DFT results

the reaction CNH2* → NH2* + C* on Al/Cu-terminated η2-CuAl(001) (axes b < c < a)
functional: rev-vdW-DF2
C-N distance in the transition state (breaking bond): 2.32 Å
magnitude of the transition state's imaginary frequency (rigid slab): 263 cm-1
net Bader charge on the adsorbate in the transition state: -2.13 e
zero-point correction to the forward barrier: -0.11 eV

the reaction CHNH2* → NH2* + CH* on Al-terminated Ni2Al3(10-11)
functional: rev-vdW-DF2
C-N distance in the transition state (breaking bond): 1.90 Å
magnitude of the transition state's imaginary frequency (rigid slab): 522 cm-1
net Bader charge on the adsorbate in the transition state: -1.95 e
zero-point correction to the forward barrier: -0.11 eV